Simulation summary

gas-phase oxidative addition of SiH₂Cl₂ to Pt(CH₃)₂ to form PtH(SiHCl₂)(CH₃)₂ by collision-limit rate theory on r2SCAN-D4//ωB97X-D3(BJ) (remark: the same calculation in ωB97M-V missed its lab check on rates; no saddle was found, and the real rate may be far lower; a species has a lower, rearranged form; may be far slower at low pressure; the bond is only partly broken in the product) => log10 rate constant (upper bound, cm3 molecule-1 s-1, 100 °C, high-P limit) -9.6, log10 rate constant (upper bound, cm3 molecule-1 s-1, 200 °C, high-P limit) -9.5, log10 rate constant (upper bound, cm3 molecule-1 s-1, 300 °C, high-P limit) -9.5, log10 rate constant (upper bound, cm3 molecule-1 s-1, 400 °C, high-P limit) -9.4
gas-phase reaction Si(CH3)3(N(CH3)2) + cyclo[OSiH2OSiH2] → Si(CH3)3(OSiH2OSiH2N(CH3)2), second reactant: a molecular model of a siloxane ring of two Si; surface modeled: silica by r2SCAN-D4//ωB97X-D3(BJ) (remark: not checked against measurements) => singlet TS enthalpy relative to isolated reactants (T = 298 K) 6.9 kJ mol⁻¹
monoclinic (P21/c) Hf0.5Zr0.5O2 with Sr on 6.25% of the cation sites and compensating vacancies on 3.12% of the O sites, clamped to the polar phase's (001) plane at -2% biaxial strain, in its own lowest orientation, one quasi-random Hf15Zr15Sr2O62 cell by r2SCAN+rVV10 => average Bader charge of Sr 1.59 e, average Bader charge of Hf 2.71 e, average Bader charge of Zr 2.66 e, average Bader charge of O -1.35 e
dissociative attachment process e + ZrCl₂Br → Br + ZrCl₂⁻ in the gas phase by CCSD(T)//ωB97X-D3(BJ) (remark: not checked against measurements) => thermodynamic threshold (T = 0 K) 3.02 eV
single Ar atom on free-standing nanoporous graphene (one hexagon of six C atoms removed, 6 pore-edge atoms substituted by O), saddle-point configuration for penetration by r2SCAN+rVV10 (remark: within the noise) => ν_imag along the path (sheet atoms frozen) 66 cm^-1
interstitial H near the interface of Hf0.5Zr0.5O2/SiO2 on Si(001), 6.5 Å into the Si from interface 1, the upper (001) face of Si against SiO2, bonded to 2 Si at charge +1, bonded to 1 Si at charge -1 by HSE06 (remark: one site in one model; its depth differs with its charge; this method missed its lab check; includes rebonding) => configuration-coordinate difference ΔQ between the +1 and -1 charge states 5.0 amu^½ Å
H₃O⁺-mediated Si–N hydrolysis in the SiN_x cluster model SiF₃-NHSiH₃ in aqueous acid, 3 additional explicit water molecules, 1 M etchant, associative mechanism by DLPNO-CCSD(T)/CBS//B3LYP-D4 plus ωB97M-V/SMD solvation (remark: this method missed its lab check; no saddle was found, so a constrained structure stands in for it; probably too high, as the hydronium must stay beside the bond) => ΔG(TS3, Si–N cleavage) vs. separated reactants at 25 °C 33.8 kJ mol⁻¹
single Cr adatom on suspended graphene with a six-atom vacancy formed by removing one hexagonal ring by r2SCAN+rVV10 (remark: not checked against measurements; the atom falls into the opening, which then holds it; leaving the opening costs more) => penetration barrier through the sheet from the landing site 0.00 eV
electron-induced heterolytic cleavage SFCl → SF⁺ + Cl⁻ in the gas phase by r2SCAN-D4//ωB97X-D3(BJ) (remark: not checked against measurements) => thermodynamic threshold (T = 0 K) 9.31 eV
amorphous InGaZnO_x (In/Ga/Zn molar ratio 1/3/2), H atom (neighbours In at 1.82 Å (which has 4 O); nearest O at 2.70 and 2.73 Å) at interstitial H (charge -1; as H on metal; nearest metals In at 1.8 Å, Ga at 2.7 Å, Ga at 2.7 Å, Zn at 2.8 Å and Zn at 2.9 Å) by r2SCAN (remark: such values missed their lab check, which had only other elements; a learned potential made the glass; usually not the lowest form at this charge) => ²H quadrupolar coupling constant (C_Q) 0.045 MHz, electric-field-gradient (EFG) asymmetry η 0.00
bare rutile SnO2(110), ordered monolayer of the thiol C18H38S (R-SH → RS* + H*, R = octadecyl, H* on a surface anion), coverage 2.33 molecules nm⁻², 1 per surface cell by optB88-vdW on rev-vdW-DF2 geometries (remark: this kind of calculation missed its lab check; sensitive to the slab's thickness; such changes were mostly too negative) => work function shift relative to the uncoated surface, from the vacuum potential step in the absence of band bending -1.09 eV
the aqueous oxidation of the Ge-H bond of GeH(GeH3)2-H (a cluster model of germanium) by H2O2 with HF, 3 further explicit waters, etchant at 1 mol/L, its parts already together, one-step oxidation by LC-ωPBE-D3(BJ)/SMD//B3LYP-D4 (remark: this method missed its lab check) => Gibbs free energy of the reactant complex relative to the separated reactants at 25 °C 18.9 kJ mol⁻¹, Gibbs energy of the transition state relative to the separated reactants (Ge-O forms, H-O forms, Ge-H breaks, O-O breaks and H transfer, 25 °C) 164.0 kJ/mol, G(product complex) − G(separated reactants) at 25 °C -350.2 kJ mol⁻¹
α-cristobalite SiO₂(101) with 4.9 Q³ silanols/nm², N atom (in C6H18N3Sn; bonded to 2 C and Sn; accepting an H bond from O; one of 2 alike) of the adsorbed product of the step O-H* + Sn(NMe2)4 → O-Sn(NMe2)3* + HNMe2, adsorbed at a surface density of 0.61 × 10¹⁴ per cm² by r2SCAN on r2SCAN+rVV10 geometries (remark: the product may have lower forms) => initial-state Bader charge of N (no core hole) -1.25 e, Bader atomic charge q(N) in the core-hole final state, hole charge counted -1.19 e, Bader electrons gained by the adsorbate upon core-hole creation (overestimates the charge transfer) 0.14
the aqueous conversion of [CuBr(H2O)3] (distorted tetrahedral, singlet) to [CuBr(H2O)] (linear, singlet), balanced by liquid water by LC-ωPBE-D3(BJ)/SMD//B3LYP-D4 with no outer waters (remark: not checked against measurements) => standard ΔG at 25 °C -20.7 kJ mol⁻¹
β-Si3N4(0001) with 6.0 OH and 6.0 NH per nm², etch step (*N)2(*NH)SiF + H2O(g) → (*N)2SiF(OH)···*NH2 (H2O adding across the Si-N back bond (to *NH)), 1.50 nm² cell by r2SCAN+rVV10 (remark: the surface is metastable, as it has a lower form) => newly formed Si–O bond distance in the product state 1.73 Å, newly formed N–H bond distance in the product state 1.02 Å
a-InGaZnO₄ (low density, 5.53 g/cc), O atom (neighbours Ga at 1.80 Å (which has 4 O), Zn at 2.06 Å (4 O), In at 2.17 Å (6 O)), undefected host, quenched structure no. 1 by LAK ΔSCF on r2SCAN geometries (remark: not checked against measurements; a learned potential made the glass) => ΔBE(O 1s) relative to the O mean in the defect-free film 0.01 eV
initially bare TiN(100), after adsorbing 5.6 O per nm², 0.71 nm² cell by r2SCAN+rVV10 (remark: a rebuilt layer, which a real surface needn't reach) => number of severed backbonds in the slab cell 12
the gas-phase ion-pair formation e⁻ + ZnH2 → ZnH⁺ + H⁻ + e⁻ by ωB97M-V//ωB97X-D3(BJ) (remark: not checked against measurements) => thermodynamic threshold (T = 0 K) 10.44 eV
the gas-phase ion-pair formation e⁻ + Al(CF3)2 → Al(CF3)⁺ + CF3⁻ + e⁻ by B2GP-PLYP-D3(BJ)//ωB97X-D3(BJ) (remark: not checked against measurements) => thermodynamic threshold (T = 0 K) 8.55 eV
amorphous InGaZnO_x (In/Ga/Zn molar ratio 2/2/1), O atom (of a hydroxyl; neighbours In at 2.08 Å (which has 5 O), In at 2.13 Å (6 O); H at 0.991 Å; 0.99 Å from the defect) at interstitial H (charge -1; as a hydroxyl; nearest metals Ga at 2.4 Å, In at 2.6 Å, In at 2.6 Å, In at 2.6 Å and In at 2.9 Å) by r2SCAN ΔSCF (remark: a learned potential made the glass; it may ionize in a larger cell; metals trap two of the electrons, and in HSE06 such forms are almost never as stable as charge +1; without the cell's charged background, about 0.2 eV higher per unit of positive charge) => ΔBE(O 1s) relative to the O mean in the defect-free film 0.49 eV
amorphous In-Ga-Zn oxide (In:Ga:Zn = 4:2:3), Zn atom (with a share of the trapped electrons; neighbours O at 1.98, 2.04 and 2.06 Å; nearest metal In at 2.61 Å; 3.67 Å from the defect) at an O vacancy holding one H (charge -1; as H on metal; the missing O was bonded to 3 In and 1 Zn; nearest metals In at 2.2 Å, In at 2.2 Å, Zn at 2.3 Å, In at 2.3 Å and Ga at 3.2 Å) by r2SCAN (remark: not checked against measurements; a learned potential made the glass; it may ionize in a larger cell; metals trap two of the electrons, and in HSE06 such forms are almost never as stable as charge +1; without the cell's charged background, about 0.2 eV higher per unit of positive charge; with the core hole its sign may differ) => Zn 1s BE shift (initial state only) vs. mean Zn BE of the defect-free film 0.50 eV, Zn 1s binding energy shift in the initial-state approximation, relative to the same atom without the defect 0.21 eV
Bi_4 on single-layer MoS₂, no reaction with the surface by PBEsol (remark: the same calculation in r2SCAN+rVV10 missed its lab check; the flat form isn't level) => energy of the heaped or upright form less the flat-lying form -1.78 eV
one Mn atom on free-standing monolayer GaS with one S vacancy in the upper face by r2SCAN+rVV10 (remark: not checked against measurements; a trap on the path costs more to leave; from below, a trap on the path costs more to leave; leaving the opening costs more) => penetration barrier from above, relative to the landing site 1.95 eV, energy barrier for penetration through the sheet from below, measured from the landing site 0.87 eV
an O vacancy in a stack of orthorhombic Hf0.5Zr0.5O2 between TiN(111) electrodes, 1.1 Å from the electrode's outer plane at interface 1, at a site bonded to 3 Ti + 1 Zr, 6.3×10¹³ per cm² by HSE06 (remark: one site in one model; run without spin; not checked against measurements) => ΔE_f at the gate-electrode Fermi level, O₂ molecules as reference 5.52 eV, energy to transfer this site's O into an inner interstitial site of the electrode (negative if energetically favourable) 6.80 eV, scavenging energy for moving this site's O into an existing N vacancy in the electrode (negative = favourable) 1.14 eV, relocation energy of oxygen from this site to the nearest interface (negative if favorable) 0.06 eV